Computed values

We ran r²SCAN on TaInZn2N4 (Pmn21, orthorhombic) and found that its compression modulus is 157 GPa.
When CrSc3Na4Te8 (R-3m, rhombohedral) is calculated with r2SCAN+rVV10, the scandium 3d occupation number per atom is 1.7, the chromium 3d occupation number per atom is 4.8, the centre of gravity of the occupied Cr 3d states with respect to the top of the valence band is -2.34 eV, the tellurium 5s occupation number per atom is 1.8, the centre of gravity of the occupied Te 5s states with respect to the top of the valence band is -10.80 eV and the tellurium 5p occupation number per atom is 4.8.
We ran r²SCAN on ZnIrHfSc (F-43m, cubic) and found that its unscreened intraband plasma energy is 3.02 eV, its lowest bulk plasmon energy is 14.92 eV, its LSPR quality factor −ε′/ε″ (λ = 633 nm) is 0.05, its percentage of solar radiation absorbed by an opaque slab is 49 %, its T_vis of a 10 nm film is 43 % and its avg. Im ε_inter for λ from 800 to 2500 nm is 34.
When IrRuF6 (R-3, rhombohedral) is calculated with r²SCAN, the shortest Ru–F bond length is 2.00 angstrom and the shortest Ir–F bond length is 2.01 angstrom.